monoclinic antimony(III) iodide (Cc); r2SCAN+rVV10; static permittivity 20.0 [measured: SbI3 (R-3): static permittivity 9.1 (at 3.75e8 Hz)]
trigonal BaAlSiH (P3m1); r2SCAN+rVV10; field gradient Vzz at Al 1.29 10²¹ V/m²; asymmetry η of the gradient at Al 0.00; frequency of ²⁷Al's highest NQR line 1.37 MHz; quadrupole coupling of ²⁷Al 4.56 MHz
fcc thorium; r2SCAN+rVV10; density 12.30 g/cm³; cohesive energy 6.36 eV/atom; states at Fermi level 1.123 per eV per atom [measured: density 11.78 g/cm³ (298 K), cohesive energy 6.2 eV per atom]
ilmenite CdSnO3 (R-3); DD-RSH-CAM with spin-orbit coupling; theoretical excess of the least direct gap over the band gap by DD-RSH-CAM 0.05 eV
monoclinic Li$_{3}$GeS$_{2}$Cl (P2$_{1}$/m); r²SCAN; density 2.30 g/cm³; energy above competing phases 61 meV/atom; cohesive energy 3.57 eV/atom
CaLuC4 (I41/amd); r²SCAN; net moment 0.00 μB per atom
triclinic Li$_{4}$Ga$_{2}$Si$_{2}$O$_{9}$ (P1); r²SCAN; volume 10.8 Å³ per atom
hexagonal SrGaGe (P$\bar{6}$m2); r²SCAN; width of the hyperbolic range of photon energy 0.10 eV; chroma C* 12; lightness L* 68; redness a* -8; yellowness b* -8; least plasma energy over polarisations 3.14 eV
tetragonal Ba$_{2}$AuH$_{4}$ (I4/mmm); r²SCAN; plasma energy in r2SCAN 2.56 eV; resistivity at 300 K of a square wire 8 nm wide in r2SCAN 41.0 μΩ cm; phonon-limited resistivity at 77 K by Ziman's formula in r2SCAN 4.84 μΩ cm; rise of the phonon-limited resistivity with temperature at 300 K in r2SCAN 0.449 % per K; Drude lifetime of the electrons at 300 K in r2SCAN 27.8 fs; ratio of the highest to the lowest resistivity by direction in r2SCAN 3.84
tetragonal Nb$_{4}$WRe$_{2}$Ru (I4/mmm); r2SCAN, for the best-conducting or the mean polarisation; energy of the lowest plasmon for the best-conducting or the mean polarisation 14.56 eV
CdBr2 (Cmcm); HSE06+D3; energy of formation -0.91 eV per atom [measured: CdBr2 (R-3m): formation enthalpy -316.2 kJ/mol (298 K)]
MgAlSb (I4/mmm), wavelength: 400, thickness: 10; r²SCAN; least plasma energy over polarisations 3.67 eV; energy of the lowest plasmon 14.90 eV; width of the hyperbolic range of photon energy 0.00 eV
rhombohedral Li$_{2}$Si (R$\bar{3}$m); r²SCAN; density 1.38 g/cm³; energy above competing phases 35 meV/atom; cohesive energy 2.84 eV/atom; states at Fermi level 0.17 per eV per atom [measured: Li2Si (C2/m): density 1.364 g/cm³]
rhombohedral K$_{2}$B$_{2}$TeO$_{6}$ (R$\bar{3}$m); r²SCAN; theoretical band gap 2.61 eV
BaCaPb (P4/nmm); HSE06 with spin-orbit coupling; band gap by HSE06 with spin-orbit coupling 0.25 eV; inversion energy by HSE06 (negative if inverted) 0.27 eV
Ruddlesden–Popper KLaTiO$_{4}$; a calculation of effective masses (r2SCAN on HSE06's structure, without spin-orbit coupling) (remark: or more); electron mass in the heaviest direction 50 mₑ